We ran GFN1-xTB (tight binding) on Ga2InAs3 (No. 119) ((001) biaxial strain, ε = -0.8%) and found that its energy difference ΔE with respect to the unstrained lattice is 0.734 meV per atom and its mean in-plane stress σ_∥ (positive = tensile) is -0.603 GPa.
We ran PET-OMat-S (machine-learned potential) on Hf3ScTi4Si8 (Pm) (+0.8% biaxial strain in the (001) plane) and found that its energy difference ΔE with respect to the unstrained lattice is 1.926 meV per atom and its mean in-plane stress σ_∥ (positive = tensile) is 2.329 GPa.
When MoSSe (P3m1) (+3% biaxial strain in the (0001) plane) is calculated with GFN1-xTB (tight binding) (remark: doubtful: it relaxed to a cell whose proportions differ from the given one's by over 8%), the energy difference ΔE with respect to the unstrained lattice is 17.24 meV per atom and the mean in-plane stress σ_∥ (positive = tensile) is 4.615 GPa.
We ran PBE on MgSiN2 (magnesium silicon nitride) (No. 156) ((0001) biaxial strain, ε = +0.5%) and found that its energy difference ΔE with respect to the unstrained lattice is 0.592 meV per atom and its mean in-plane stress σ_∥ (positive = tensile) is 1.767 GPa.
When a 2D slab of TlI (thallium monoiodide) (ε_biax = +6% in plane) is calculated with LDA, the energy difference ΔE with respect to the unstrained lattice is 39.24 meV per atom and the mean normal membrane stress (tension positive) is 1.625 N/m.
When NbTaNa2O6 (No. 146) (under uniaxial strain of +0.5% in the [0001] direction) is calculated with PET-OMAD-S (machine-learned potential), the energy difference ΔE with respect to the unstrained lattice is 0.168 meV per atom and the σ (uniaxial, tension positive) is 0.867 GPa.
We ran SevenNet-0 (machine-learned potential) on TaNbO4 (P21/c) (-1.5% uniaxial strain along [100]) and found that its energy difference ΔE with respect to the unstrained lattice is 0.959 meV per atom and its σ (uniaxial, tension positive) is -1.606 GPa.
When InSc2N3 (No. 164) (under uniaxial strain of -1% in the [0001] direction) is calculated with r²SCAN, the energy difference ΔE with respect to the unstrained lattice is 1.350 meV per atom and the σ (uniaxial, tension positive) is -3.654 GPa.
We ran GFN1-xTB (tight binding) on zinc-blende aluminum monophosphide ((111) biaxial strain, ε = -1.6%) and found that its energy difference ΔE with respect to the unstrained lattice is 5.470 meV per atom and its mean in-plane stress σ_∥ (positive = tensile) is -2.631 GPa.
We ran r²SCAN on SnPbO2 (No. 160) (+3% biaxial (0001) strain at constant perpendicular cell length) and found that its energy difference ΔE with respect to the unstrained lattice is 16.20 meV per atom and its mean in-plane stress σ_∥ (positive = tensile) is 4.603 GPa.
When 1T-stannic selenide (+2% [1-100] uniaxial strain, lateral dimensions fixed) is calculated with rev-vdW-DF2, the energy difference ΔE with respect to the unstrained lattice is 3.093 meV per atom and the σ (uniaxial, tension positive) is 1.804 GPa.
We ran PET-OMat-S (machine-learned potential) on a 2D slab of NaNbCl6 (sodium hexachloroniobate(V)) (ε_biax = +3% in plane) and found that its energy difference ΔE with respect to the unstrained lattice is 1.631 meV per atom and its mean normal membrane stress (tension positive) is 0.254 N/m.
We ran PET-OMAD-S (machine-learned potential) on C3Si (P-4m2) (+2% biaxial strain in the (001) plane) and found that its energy difference ΔE with respect to the unstrained lattice is 10.94 meV per atom and its mean in-plane stress σ_∥ (positive = tensile) is 10.65 GPa.
We ran SevenNet-0 (machine-learned potential) on Re4KRbAs4 (No. 12) ((010) biaxial strain, ε = +0.5%) (remark: doubtful: it relaxed to a cell whose proportions differ from the given one's by over 8%) and found that its energy difference ΔE with respect to the unstrained lattice is 0.148 meV per atom and its mean in-plane stress σ_∥ (positive = tensile) is 0.161 GPa.
When WNb3O8 (No. 65) ((100) biaxial strain, ε = +0.75%) is calculated with CHGNet 0.3.0 (machine-learned potential) (remark: doubtful: it relaxed to a cell whose proportions differ from the given one's by over 8%), the energy difference ΔE with respect to the unstrained lattice is 1.413 meV per atom and the mean in-plane stress σ_∥ (positive = tensile) is 2.325 GPa.
When InGaS3 (R32) (+1.6% biaxial strain in the (0001) plane) is calculated with PBEsol, the energy difference ΔE with respect to the unstrained lattice is 5.223 meV per atom and the mean in-plane stress σ_∥ (positive = tensile) is 2.645 GPa.
When HgGa (No. 198) (under uniaxial strain of +2% in the [001] direction) is calculated with PET-OMAD-S (machine-learned potential) (remark: doubtful), the energy difference ΔE with respect to the unstrained lattice is -5.257 meV per atom and the σ (uniaxial, tension positive) is -1.254 GPa.
When Al3Sc4N7 (No. 71) ((001) biaxial strain, ε = +2.4%) is calculated with MACE-MPA-0 (machine-learned potential), the energy difference ΔE with respect to the unstrained lattice is 17.45 meV per atom and the mean in-plane stress σ_∥ (positive = tensile) is 10.89 GPa.
We ran PET-OMAD-S (machine-learned potential) on ZnCd3Te2Se2 (No. 35) (under uniaxial strain of -0.75% in the [010] direction) and found that its energy difference ΔE with respect to the unstrained lattice is 0.248 meV per atom and its σ (uniaxial, tension positive) is -0.358 GPa.
We ran MACE-MPA-0 (machine-learned potential) on WTiO5 (No. 38) (under uniaxial strain of -1.6% in the [010] direction) and found that its energy difference ΔE with respect to the unstrained lattice is 2.978 meV per atom and its σ (uniaxial, tension positive) is -4.402 GPa.
When HgSiNP (P3m1) (-1.5% uniaxial strain along [11-20]) is calculated with rSCAN, the energy difference ΔE with respect to the unstrained lattice is 1.650 meV per atom and the σ (uniaxial, tension positive) is -2.042 GPa.
We ran MACE-MPA-0 (machine-learned potential) on WHfO5 (No. 31) ((100) biaxial strain, ε = -1%) and found that its energy difference ΔE with respect to the unstrained lattice is 3.329 meV per atom and its mean in-plane stress σ_∥ (positive = tensile) is -3.673 GPa.
When SrSnO3 (strontium tin oxide) (No. 74) (under uniaxial strain of +1.6% in the [100] direction) is calculated with PBE, the energy difference ΔE with respect to the unstrained lattice is 2.085 meV per atom and the σ (uniaxial, tension positive) is 3.219 GPa.
We ran PET-MAD-S 1.6 (machine-learned potential) on Ru5Nb2Ta2Ti (No. 123) (+3% biaxial (001) strain at constant perpendicular cell length) and found that its energy difference ΔE with respect to the unstrained lattice is 32.47 meV per atom and its mean in-plane stress σ_∥ (positive = tensile) is 10.72 GPa.